Calculated properties

An O atom (of a hydroxyl; neighbours Zn at 1.97 Å (which has 4 O), In at 2.11 Å (5 O); H at 0.967 Å; 0.97 Å from the defect) at interstitial H (charge +1; as a hydroxyl; nearest metals Zn at 2.5 Å, In at 2.6 Å, Ga at 2.6 Å, In at 3.3 Å and Ga at 3.4 Å) in amorphous multicomponent oxide with In, Ga and Zn cations in a mole ratio of 4:2:3 (convolved with a 1 eV broadening function, energies calibrated on the observed peak of ZnO) was studied in LAK with a full core hole on r²SCAN geometries (remark: such values missed their lab check; a learned potential made the glass; includes a lasting rearrangement of the glass), where its E_onset (O K-edge, σ = 0.25 Mb) equals 533.30 eV, its centre of gravity of the oxygen K-edge X-ray absorption spectrum over 528–548 eV equals 539.16 eV, its oxygen K-edge absorption peak energy (1st of 2 peaks) equals 535.6 eV and its O K-edge absorption peak energy (2nd of 2 peaks) equals 542.6 eV. Within HSE06, Na on In's site in zinc-blende InP [F-43m] (charge -1, spin 1/2, about C3v symmetry, nucleus: P with 3 In at 2.55 to 2.56 Å and 1 Na at 2.79 Å, with the most spin) (remark: the isotropic part lacks core polarization) is found to have an isotropic hfcc a(³¹P) of 118 MHz and a b(³¹P) (A∥ = a + 2b) of 225 MHz. Within rev-vdW-DF2, an ordered monolayer of the phosphonic acid C11H25O3P (R-PO(OH)2 → RPO3H* + H*, R = undecyl, H* on a surface anion) on bare rutile TiO2(110) (3.49 molecules per nm², 2 per cell) (remark: this kind of calculation missed its lab check; sensitive to the slab's thickness; protons moved, so the layer isn't quite the equation's product) is found to have a SAM thickness (uncoated surface's top atom to molecules' top atom, H atoms excluded) of 10.9 Å. Within HSE06 on r²SCAN geometries, heavily germanium-doped AlSb (F-43m, 1.1×10²¹ dopant atoms/cm³ on 6.25% of the aluminum sites) (periodic impurity array (q = 0), undoped r2SCAN+rVV10 latt. params., w/o SOC) (remark: not checked against measurements; its carriers are neither clearly free nor bound) is found to have a calculated average position of the spin-majority impurity-derived gap band with respect to the valence band top of 1.26 eV, a calculated E_min − E_VBM for the majority-spin impurity band in the gap of 0.80 eV, a calculated in-gap impurity band (IB) upper edge for majority spin (VBM = 0) of 1.37 eV, a filling fraction of the dopant-induced majority-spin band in the gap of 76 %, a Ge contribution to the majority-spin impurity band in the band gap of 21 % and a contribution of the atoms neighboring Ge to the majority-spin in-gap impurity band of 48 %.